Relaxed structures from a DFT study of Mn on B's site at the B core of the 30° Shockley partial in BP (F-43m)

They can include metastable forms and reference structures, such as a clean host or a free molecule. Learned potentials proposed many of the starting structures, and made any amorphous part.

The defect in the dipole's cell (B287MnP288, net moment 4 μB), relaxed in r2SCAN:
576
Lattice="17.1489 -15.7539 0.7958 16.2748 15.7539 -0.6512 0 0 12.8304" pbc="T T T"
P 10.004 7.535 -0.246
B 11.877 8.183 -0.157
B 22.995 8.19 -0.192
P 13.77 4.906 -0.1
P 19.337 4.909 -0.076
B 15.624 5.56 -0.078
B 21.174 5.571 -0.116
P 15.607 7.524 -0.094
P 21.156 7.525 -0.131
B 17.46 8.176 -0.089
P 17.466 10.139 -0.071
P 11.892 10.158 -0.142
B 13.766 10.805 -0.081
B 19.316 10.79 -0.087
P 17.546 2.288 -0.005
B 13.817 2.942 -0.044
B 19.381 2.948 -0.027
P 13.812 12.775 -0.024
P 19.341 12.753 -0.038
B 15.685 13.43 0.005
P 10.333 -0.367 0.146
P 15.792 -0.333 0.092
B 12.126 0.314 0.077
B 17.622 0.324 0.077
B 10.366 -2.343 0.242
B 21.478 -2.282 0.225
P 23.417 -5.556 0.365
B 8.578 -5.025 0.378
P 8.579 -3.114 0.373
P 25.301 -2.877 0.409
P 6.719 -5.628 0.47
B 25.288 -4.875 0.451
B 4.904 -2.347 0.571
B 27.256 -2.325 0.664
P 4.956 -0.353 0.702
P 27.502 -0.395 0.8
B 3.175 0.332 0.782
P 32.95 -0.336 0.925
B 31.124 0.336 0.957
P 3.362 2.31 0.954
B 5.263 2.951 1.03
P 5.303 4.921 1.101
B 27.629 3.079 1.195
P 27.642 5 1.241
P 25.792 2.523 1.345
B 7.186 5.549 1.257
B 9.067 8.207 1.326
P 9.143 2.24 1.431
P 10.961 4.899 1.425
B 23.938 5.603 1.382
P 23.925 7.546 1.386
B 11.001 2.928 1.491
B 22.149 2.962 1.522
P 16.56 4.905 1.535
P 22.109 4.923 1.476
B 12.824 5.558 1.483
B 18.406 5.56 1.526
P 12.813 7.528 1.464
P 18.386 7.52 1.511
B 14.676 8.18 1.504
B 20.231 8.173 1.483
P 14.687 10.148 1.523
P 20.231 10.128 1.497
B 16.549 10.8 1.542
P 7.673 -0.541 1.597
P 14.763 2.286 1.585
P 20.322 2.295 1.578
B 16.606 2.943 1.585
P 16.589 12.765 1.596
B 18.446 13.424 1.591
P 14.963 -13.431 1.742
B 16.822 -12.772 1.739
P 13.025 -0.342 1.715
P 18.578 -0.33 1.684
B 9.383 0.291 1.716
B 14.855 0.323 1.686
B 20.41 0.331 1.662
P 16.865 -10.807 1.801
B 18.726 -10.156 1.821
B 13.201 -10.113 1.844
P 18.742 -8.189 1.847
B 15.041 -7.519 1.841
P 15.024 -5.563 1.832
B 16.867 -4.91 1.824
P 11.288 -2.978 1.848
P 16.825 -2.949 1.78
B 13.112 -2.305 1.79
B 18.668 -2.293 1.781
P 24.063 -0.319 1.755
P 13.199 -8.169 1.867
B 20.604 -7.541 1.89
P 20.597 -5.572 1.876
B 11.319 -4.937 1.885
B 22.455 -4.916 1.936
P 22.426 -2.948 1.873
B 24.284 -2.27 1.939
P 24.35 -8.215 2.032
B 9.498 -7.562 1.967
P 9.49 -5.62 1.974
B 7.648 -2.437 1.964
P 26.226 -5.556 2.101
B 5.798 -4.98 2.095
P 5.81 -3.037 2.126
B 28.11 -4.931 2.25
P 28.151 -2.96 2.305
B 6.027 0.296 2.275
Mn 26.102 0.471 2.284
B 30.04 -2.316 2.384
P 2.264 -0.343 2.367
B 0.446 0.332 2.408
P 30.162 -0.331 2.542
B 28.355 0.361 2.573
P 6.213 2.259 2.626
P 28.495 2.357 2.754
B 8.13 2.866 2.941
P 8.131 4.868 2.905
B 26.702 5.617 2.878
B 24.853 3.09 2.991
P 24.844 5.003 2.987
B 10.005 5.546 2.994
P 10.004 7.535 2.963
B 23 8.184 3.013
P 11.96 2.275 3.143
P 23.063 2.321 3.135
P 13.768 4.904 3.107
P 19.34 4.908 3.13
B 15.623 5.559 3.128
B 21.179 5.569 3.089
P 15.607 7.523 3.112
P 21.158 7.524 3.075
B 11.876 8.184 3.052
B 17.461 8.176 3.117
P 17.469 10.141 3.134
P 11.89 10.161 3.069
B 13.763 10.807 3.127
B 19.322 10.793 3.118
P 17.55 2.288 3.2
B 13.813 2.939 3.164
B 19.385 2.946 3.177
P 13.806 12.776 3.188
P 19.357 12.758 3.164
B 15.678 13.431 3.214
P 17.724 -13.437 3.331
P 15.807 -0.333 3.295
P 21.286 -0.32 3.312
B 12.067 0.313 3.306
B 17.638 0.325 3.279
B 23.077 0.341 3.288
B 14.069 -12.756 3.374
B 19.598 -12.777 3.359
P 14.099 -10.793 3.43
P 19.648 -10.812 3.426
B 15.949 -10.146 3.416
P 15.96 -8.182 3.44
B 17.812 -7.532 3.447
P 17.799 -5.568 3.438
B 14.09 -4.917 3.437
P 14.05 -2.957 3.396
P 19.61 -2.952 3.41
B 15.884 -2.296 3.372
B 21.455 -2.286 3.434
P 10.233 -0.374 3.375
B 21.522 -10.169 3.488
P 10.427 -8.199 3.546
P 21.542 -8.194 3.51
B 12.267 -7.533 3.485
P 12.253 -5.58 3.478
B 19.651 -4.917 3.461
B 10.352 -2.329 3.454
B 23.413 -7.544 3.603
P 23.414 -5.559 3.575
B 8.553 -4.96 3.591
P 8.54 -3 3.588
P 25.285 -2.887 3.623
P 6.717 -5.622 3.676
B 25.287 -4.881 3.664
B 4.938 -2.35 3.775
B 27.215 -2.283 3.911
P 5.077 -0.372 3.882
B 3.247 0.322 3.958
P 32.926 -0.335 4.133
P 27.406 -0.325 4.237
B 31.097 0.339 4.175
P 3.375 2.303 4.152
B 5.27 2.942 4.226
P 5.308 4.917 4.303
B 25.723 0.508 4.37
B 27.603 3.028 4.413
P 27.618 4.97 4.456
B 7.189 5.547 4.462
B 9.068 8.207 4.535
P 9.118 2.23 4.647
P 25.771 2.402 4.556
P 10.957 4.893 4.634
B 23.93 5.619 4.614
P 23.921 7.555 4.606
B 10.99 2.919 4.7
B 22.137 2.968 4.738
P 16.561 4.905 4.741
P 22.103 4.928 4.691
B 12.822 5.554 4.691
B 18.405 5.559 4.732
P 12.813 7.525 4.67
P 18.386 7.519 4.717
B 14.677 8.178 4.71
B 20.23 8.172 4.689
P 14.69 10.145 4.728
P 20.228 10.125 4.705
B 16.552 10.799 4.746
P 14.766 2.286 4.789
P 20.311 2.295 4.794
B 16.608 2.943 4.79
P 16.594 12.765 4.797
B 18.453 13.424 4.79
P 13.042 -0.342 4.903
P 18.555 -0.331 4.912
P 24.092 -0.295 4.883
B 14.865 0.323 4.88
B 20.372 0.33 4.899
P 14.955 -13.431 4.956
B 16.817 -12.771 4.951
P 16.863 -10.806 5.01
B 18.725 -10.154 5.03
B 15.034 -7.529 5.05
P 15.018 -5.569 5.042
B 16.862 -4.915 5.033
P 11.292 -2.979 5.048
P 16.819 -2.952 4.99
B 13.115 -2.305 4.992
B 18.66 -2.296 4.993
B 9.276 0.28 4.985
B 13.185 -10.137 5.055
P 13.189 -8.183 5.077
P 18.742 -8.187 5.056
B 20.605 -7.537 5.099
P 20.598 -5.566 5.084
B 11.321 -4.937 5.087
B 22.459 -4.906 5.144
P 22.426 -2.933 5.082
B 24.286 -2.245 5.142
P 24.352 -8.215 5.239
B 9.497 -7.561 5.164
P 9.492 -5.621 5.162
P 26.227 -5.555 5.312
B 5.793 -4.984 5.306
B 7.623 -2.429 5.26
P 5.797 -3.044 5.35
B 28.11 -4.925 5.46
P 28.144 -2.949 5.529
P 2.291 -0.343 5.547
B 5.915 0.314 5.546
B 30.04 -2.309 5.598
B 0.47 0.333 5.59
P 7.614 -0.537 5.662
P 30.172 -0.324 5.781
P 6.19 2.272 5.847
B 28.348 0.377 5.868
P 28.477 2.347 5.985
P 8.127 4.872 6.115
B 26.698 5.614 6.09
B 8.121 2.875 6.153
B 24.877 3.007 6.215
P 24.858 4.962 6.193
B 10.004 5.545 6.202
P 10.005 7.533 6.169
B 22.992 8.195 6.221
P 11.97 2.276 6.346
P 23.068 2.317 6.341
P 13.771 4.904 6.314
P 19.334 4.91 6.339
B 15.625 5.559 6.335
B 21.171 5.573 6.298
P 15.608 7.523 6.319
P 21.154 7.527 6.284
B 11.878 8.182 6.257
B 17.461 8.175 6.324
P 17.468 10.138 6.342
P 11.895 10.158 6.272
B 13.77 10.803 6.332
B 19.317 10.79 6.325
P 17.542 2.288 6.41
B 13.818 2.941 6.37
B 19.376 2.949 6.388
P 13.819 12.771 6.39
P 19.343 12.753 6.373
B 15.693 13.429 6.417
P 17.734 -13.437 6.533
P 15.787 -0.333 6.509
P 21.341 -0.321 6.508
B 12.127 0.314 6.492
B 17.614 0.324 6.495
B 23.169 0.35 6.473
B 14.057 -12.762 6.588
B 19.606 -12.778 6.56
P 14.095 -10.8 6.641
P 19.652 -10.812 6.63
B 15.947 -10.148 6.624
P 15.959 -8.185 6.649
P 17.8 -5.568 6.646
B 14.085 -4.918 6.646
P 14.044 -2.957 6.605
P 19.61 -2.949 6.618
B 15.878 -2.297 6.582
B 21.459 -2.285 6.644
P 10.334 -0.367 6.561
B 21.526 -10.17 6.693
P 21.544 -8.194 6.717
B 12.262 -7.535 6.694
B 17.812 -7.532 6.655
P 12.247 -5.58 6.686
B 19.653 -4.914 6.669
B 10.366 -2.342 6.657
P 10.42 -8.193 6.755
B 23.415 -7.542 6.81
P 23.416 -5.553 6.782
B 8.577 -5.024 6.792
P 8.579 -3.113 6.788
P 25.289 -2.867 6.834
P 6.718 -5.625 6.883
B 25.288 -4.87 6.871
B 4.905 -2.346 6.983
B 27.209 -2.255 7.131
P 4.958 -0.352 7.111
B 3.178 0.333 7.19
P 32.976 -0.337 7.328
B 31.165 0.336 7.367
P 3.365 2.31 7.367
B 5.264 2.951 7.444
P 27.37 -0.278 7.477
P 5.305 4.921 7.515
B 27.6 3.03 7.639
P 27.619 4.971 7.669
B 7.187 5.549 7.671
B 9.07 8.207 7.74
P 9.144 2.239 7.846
P 25.766 2.407 7.834
P 10.962 4.898 7.84
B 23.927 5.626 7.801
P 23.918 7.561 7.802
B 11.002 2.927 7.906
B 22.135 2.971 7.941
P 22.101 4.931 7.893
B 12.826 5.555 7.896
B 18.404 5.561 7.942
P 12.816 7.524 7.875
P 18.385 7.521 7.926
B 14.679 8.177 7.917
B 20.23 8.175 7.898
P 14.693 10.144 7.936
P 20.23 10.13 7.912
P 7.672 -0.54 8.011
P 14.762 2.286 8.001
P 20.312 2.298 7.997
B 16.605 2.943 8.001
P 16.559 4.905 7.951
B 16.553 10.798 7.955
P 16.597 12.764 8.008
B 18.452 13.424 8.003
P 13.024 -0.342 8.131
P 18.565 -0.33 8.107
P 24.068 -0.276 8.12
B 9.383 0.292 8.131
B 14.854 0.323 8.104
B 20.389 0.332 8.088
P 14.974 -13.432 8.158
B 16.828 -12.77 8.154
P 16.869 -10.805 8.216
B 18.729 -10.153 8.236
P 15.019 -5.569 8.249
B 16.863 -4.913 8.24
P 16.82 -2.951 8.198
B 13.112 -2.305 8.206
B 18.662 -2.294 8.199
B 13.186 -10.136 8.264
P 13.19 -8.182 8.284
P 18.744 -8.186 8.262
B 15.035 -7.528 8.257
B 20.607 -7.536 8.305
P 20.6 -5.565 8.292
B 11.319 -4.936 8.301
P 11.288 -2.978 8.264
P 22.428 -2.931 8.291
P 24.353 -8.213 8.447
B 9.495 -7.557 8.384
P 9.489 -5.617 8.389
B 22.461 -4.904 8.352
B 7.648 -2.435 8.378
B 24.283 -2.235 8.353
B 25.763 0.542 8.395
P 26.233 -5.555 8.513
B 5.796 -4.976 8.509
P 5.809 -3.034 8.54
B 28.118 -4.928 8.658
P 28.16 -2.954 8.718
B 6.025 0.296 8.69
B 30.063 -2.316 8.795
P 2.279 -0.343 8.777
B 0.472 0.333 8.815
P 30.259 -0.335 8.949
B 28.48 0.338 9.004
P 6.213 2.259 9.041
P 28.52 2.335 9.177
P 8.132 4.868 9.319
B 26.699 5.623 9.295
B 8.13 2.866 9.356
B 24.842 3.123 9.4
P 24.839 5.025 9.392
B 10.005 5.544 9.408
P 10.006 7.533 9.376
B 22.995 8.196 9.428
P 23.06 2.336 9.546
P 13.768 4.904 9.523
P 19.338 4.91 9.547
B 15.623 5.559 9.545
B 21.175 5.574 9.506
P 15.608 7.524 9.528
P 21.156 7.529 9.491
B 11.88 8.178 9.461
B 17.462 8.177 9.534
P 11.898 10.149 9.474
B 13.771 10.8 9.539
B 19.322 10.794 9.534
P 11.96 2.275 9.558
P 17.548 2.289 9.618
B 13.812 2.94 9.58
B 19.382 2.949 9.596
P 17.47 10.141 9.551
P 13.821 12.768 9.596
P 19.358 12.758 9.581
B 15.692 13.429 9.625
P 17.734 -13.436 9.744
P 15.805 -0.332 9.714
P 21.308 -0.316 9.721
B 12.066 0.314 9.722
B 17.636 0.326 9.701
B 23.099 0.355 9.673
B 14.08 -12.759 9.788
B 19.604 -12.774 9.773
P 14.104 -10.797 9.846
P 19.652 -10.809 9.84
B 15.953 -10.145 9.83
P 14.05 -2.957 9.812
P 19.613 -2.949 9.827
B 15.883 -2.295 9.789
P 10.232 -0.373 9.791
B 21.525 -10.166 9.903
P 15.962 -8.183 9.856
P 21.545 -8.19 9.925
B 12.266 -7.532 9.9
B 17.814 -7.53 9.862
P 12.253 -5.579 9.893
P 17.801 -5.566 9.853
B 14.09 -4.917 9.852
B 19.654 -4.913 9.876
B 10.351 -2.328 9.869
B 21.46 -2.28 9.852
P 10.427 -8.194 9.961
B 23.417 -7.54 10.017
P 23.421 -5.552 9.988
B 8.552 -4.956 10.006
P 8.539 -2.997 10.004
P 25.309 -2.875 10.029
P 6.714 -5.614 10.092
B 25.296 -4.874 10.072
B 4.938 -2.349 10.191
B 27.246 -2.273 10.314
P 5.077 -0.371 10.3
B 25.817 0.534 10.297
B 3.247 0.323 10.377
P 27.508 -0.299 10.546
P 32.972 -0.337 10.543
B 31.172 0.336 10.575
P 3.376 2.303 10.568
B 5.271 2.942 10.642
P 5.309 4.917 10.718
B 27.623 3.035 10.81
P 25.801 2.398 10.89
P 27.628 4.975 10.865
B 7.189 5.547 10.877
B 9.069 8.206 10.947
P 10.956 4.894 11.049
B 23.928 5.635 11.017
P 23.919 7.565 11.016
P 9.117 2.23 11.062
B 10.989 2.919 11.116
P 22.105 4.932 11.105
B 12.822 5.555 11.106
B 18.405 5.56 11.149
P 12.813 7.525 11.085
P 18.385 7.52 11.134
B 14.677 8.178 11.127
B 20.229 8.173 11.107
P 14.69 10.145 11.145
P 20.227 10.126 11.123
P 24.205 -0.267 11.215
P 14.766 2.287 11.206
P 20.317 2.298 11.21
B 16.607 2.944 11.207
B 22.141 2.97 11.155
P 16.56 4.906 11.158
B 16.552 10.799 11.164
P 16.595 12.765 11.216
B 18.453 13.424 11.209
P 13.042 -0.341 11.32
P 18.571 -0.329 11.328
B 14.864 0.324 11.297
B 20.399 0.333 11.312
P 14.977 -13.431 11.367
B 16.829 -12.767 11.364
P 16.87 -10.803 11.424
B 18.73 -10.15 11.444
B 16.865 -4.912 11.448
P 16.822 -2.949 11.406
B 13.115 -2.304 11.407
B 18.665 -2.293 11.409
B 9.275 0.28 11.4
B 13.192 -10.131 11.466
P 13.193 -8.179 11.49
P 18.746 -8.183 11.47
B 15.037 -7.525 11.464
B 20.609 -7.533 11.513
P 15.021 -5.567 11.457
P 20.605 -5.56 11.498
B 11.321 -4.935 11.502
P 11.292 -2.977 11.463
P 22.448 -2.921 11.493
B 24.316 -2.229 11.541
B 9.497 -7.555 11.577
P 9.492 -5.617 11.576
B 22.469 -4.898 11.557
P 24.353 -8.215 11.653
P 26.231 -5.557 11.72
B 5.792 -4.984 11.724
B 7.622 -2.429 11.677
P 5.797 -3.043 11.768
B 28.121 -4.945 11.857
P 28.17 -2.984 11.909
B 30.057 -2.316 11.998
P 2.292 -0.343 11.972
B 0.471 0.332 12.017
B 5.913 0.314 11.965
P 7.613 -0.537 12.08
P 30.228 -0.329 12.142
B 28.431 0.362 12.159
P 6.188 2.272 12.263
P 28.493 2.342 12.379
P 8.127 4.872 12.53
B 26.707 5.622 12.494
B 8.12 2.875 12.569
B 24.892 3.014 12.562
P 24.866 4.965 12.574
B 10.003 5.546 12.617
P 23.094 2.319 12.747
P 11.97 2.276 12.762
P 21.397 -0.315 12.912
B 23.262 0.364 12.863
P 17.735 -13.437 12.95
B 14.065 -12.759 12.993
B 19.606 -12.779 12.977
P 19.652 -10.812 13.046
B 15.952 -10.145 13.037
P 14.046 -2.955 13.019
P 19.622 -2.943 13.031
B 15.88 -2.295 12.997
P 14.102 -10.794 13.052
B 21.526 -10.171 13.108
P 15.963 -8.181 13.063
P 21.544 -8.195 13.131
B 12.266 -7.53 13.106
B 17.815 -7.529 13.07
P 12.249 -5.577 13.1
P 17.804 -5.564 13.06
B 14.087 -4.915 13.06
B 19.659 -4.911 13.082
P 10.423 -8.188 13.165
B 23.415 -7.544 13.224
